Calculated properties

| crystal | symmetry | system | experimental value | functional | remark | result |
|---|---|---|---|---|---|---|
| fcc silver | - | (001)-oriented surface, 4.0 Å slab | work function = 4.64 eV (fcc, single crystal, (001) face) | DFT (LDA) | - | work function 4.85 eV |
| MoW2NbS8 | No. 187 | - | - | DFT (LDA) | - | density of states within about 0.4 eV of the Fermi energy 0.188 states/eV per atom |
| NbC (niobium carbide) | No. 216 | (110)-oriented surface, 3.4 Å slab | NbC (Fm-3m): work function = 3.8 eV | DFT (PBE) | - | work function 4.23 eV |
| Mg4TeSe3 | R3m | neutral Se vacancy (site 2 of 3), under -3% of biaxial strain in the (0001) plane (on the ordered crystal's own axes), 32-atom cell, from the pure elements | - | DFT (r2SCAN) | doubtful: it includes the strain energy of another functional's geometry | E_f 4.76 eV |
| V2HfC3 | No. 71 | - | - | DFT (PBEsol) | - | ρ 8.757 g/cm³; ⟨dNN⟩ 2.109 Å; a-axis length 3.041 Å; b lattice parameter 4.345 Å; unit cell dimension c 9.082 Å; average distance between Hf and its 6 nearest neighbours 2.205 Å |
| Al2PAs | No. 160 | (11-20)-oriented surface, 15.8 Å slab | - | RPBE | - | calculated energy band gap 1.10 eV |
| PtTiSi2 | No. 31 | (100)-oriented surface, 8.1 Å slab | - | DFT (PBE) | - | ⟨dNN⟩ 2.521 Å; film thickness measured between the outermost atomic centers 6.289 Å; shortest interatomic distance d_min 2.471 Å |
| Pd4S (tetrapalladium sulfide) | No. 114 | (100)-oriented surface, 10.4 Å slab | - | vdW-DF-cx | - | work function 4.76 eV |
| NiCo2Fe | No. 123 | - | - | MACE-MPA-0 (machine-learned potential) | - | E_form -0.01 eV/atom |
| ZnRh2O4 (zinc rhodium oxide) | No. 227 | neutral missing oxygen atom, 56-atom host supercell, chemical potentials taken from the elemental phases | - | DFT (PBE) | - | E_f 2.71 eV |
| MoCrCN | No. 25 | neutral interstitial oxygen atom, 32-atom supercell | - | DFT (PBE) | doubtful | total spin magnetic moment of the cell 0.762 μ_B |
| CuSn | - | (10-10)-oriented film, roughly 11 angstroms thick | - | DFT (PBEsol) | doubtful | density of states within about 0.2 eV of the Fermi energy 0.463 states/eV per atom |